First-principles data

Compound	Symmetry	Theory	Result
GaUCl6	C2/m	r²SCAN+rVV10	hole mass (at 7° from [101]) 1.6 m_e; hole mass (at 9° from [10−1]) 2.3 m_e
O6 Pb1 Ru1 Te1	P312	r2SCAN	electron mass (in the ab plane) 18 m_e
As1 Au1 Se1	P21/c	r²SCAN + spin-orbit coupling	valence spin splitting 0.00 meV; valence spin splitting coefficient α 0.00 eV Å; conduction spin splitting 0.00 meV; conduction spin splitting coefficient α 0.00 eV Å
Mg7 Sb1	Fm-3m	r2SCAN	elastic constant (C11) 71.9 GPa; elastic constant (C12) 29.2 GPa; elastic constant (C44) 24.1 GPa
Al2 Ta1 V1	P4/mmm	r2SCAN	absorption of a small sphere in water (400 to 700 nm) 16 μm²/μm³; absorption of a small sphere in water (700 to 1350 nm) 4.2 μm²/μm³
Al3 Cr1 Ge2 Hf3	P-62m	r2SCAN	states at Fermi level with spin-orbit coupling 0.62 per eV per atom
Cs2Mo3As3	P-6m2	r²SCAN+rVV10	reflectance (450 nm) 42 %; reflectance (550 nm) 41 %; reflectance (633 nm) 41 %; reflectance (650 nm) 39 %
C13H11NO5S	P-1	r²SCAN+rVV10	mean Bader charge (C) 0.40 e; mean Bader charge (H) 0.09 e; mean Bader charge (O) -1.11 e; mean Bader charge (N) -0.74 e; mean Bader charge (S) 0.08 e
Nb4W2Ga3C3	C2/c	r2SCAN	states at the Fermi level 0.39 per eV per atom
Cl4 K3 Tl1	I4/mmm	r²SCAN+rVV10	electron density of states mass 1.2 m_e; effective density of conduction states at 300 K 3.3e+19 per cm³; distance to the next conduction band 0.00 eV; hole mass 0.58 m_e; hole density of states mass 1.5 m_e; effective density of valence states at 300 K 4.8e+19 per cm³
Mo1 S4 Se2 W2	P3m1	r²SCAN+rVV10	electrons per atom (filled shells, W 5d) 5.0; band centre from the valence band top (filled shells, W 5d) -3.45 eV; electrons per atom (filled shells, Mo 4d) 5.1; band centre from the valence band top (filled shells, Mo 4d) -3.80 eV; electrons per atom (filled shells, Se 4p) 4.2; band centre from the valence band top (filled shells, Se 4p) -3.49 eV
Ba5 Pt2 Zn5	C2/m	r2SCAN	nearest neighbours (Pt–Zn) 2.55 Å; nearest neighbours (Zn–Zn) 3.31 Å; nearest neighbours (Ba–Zn) 3.32 Å; nearest neighbours (Ba–Pt) 3.33 Å
MgPa2O6	Pnnm	r2SCAN	electron effective mass 26.00 m_e
KCuPaSe4	P21/m	r²SCAN+rVV10	states at the Fermi level 0.12 per eV per atom
K3AuGe4	Pmmn	r²SCAN shifted to the HSE06 gap	refractive index at long wavelengths 3.13; electronic permittivity 9.77; refractive index at 589 nm 3.49; birefringence at long wavelengths 1.093; birefringence at 589 nm 0.734; onset of direct absorption at 1 per μm 1.52 eV
La5 Pt1 Te4	I4/mmm	r²SCAN+rVV10	states at Fermi level with spin-orbit coupling 0.70 per eV per atom
Fe1 H2 O10 P2 V1	P-1	r²SCAN+U	volume 10.2 Å³/atom
Mn4 Mo1 V1	C2	r2SCAN	resistivity times mean free path along worst axis 42.3 ×10⁻¹⁶ Ω m²
Ga1 Ir3 Sc4	P4/mmm	r2SCAN	width of hyperbolic range 0.00 eV; mean interband ε2 from 800 to 2500 nm 46
Rh7 Te1	Fm-3m	r2SCAN	plasma frequency 5.82 eV; rms Fermi velocity 4.50 ×10⁵ m/s; resistivity times mean free path 6.87 ×10⁻¹⁶ Ω m²
Cs2 F12 Y1 Zn3	R-3m	r2SCAN	formation energy -3.00 eV/atom
Mn1 S6 Ta2	C2/m	r²SCAN+rVV10 shifted to the HSE06 gap	calculated onset above band gap 0.11 eV; onset of direct absorption at 10 per μm 0.65 eV; direct absorption at 589 nm 20 per μm; efficiency of an ideal solar cell 0.5 μm thick by direct absorption 13.9 %
Mn1 N4 Nb2 Sr1	Cmcm	r2SCAN	resistivity times mean free path along worst axis 491 ×10⁻¹⁶ Ω m²
Ag4 La1 Mg6	P-6m2	r2SCAN	absorption of a small sphere in water (400 to 700 nm) 22 μm²/μm³; absorption of a small sphere in water (700 to 1350 nm) 3.5 μm²/μm³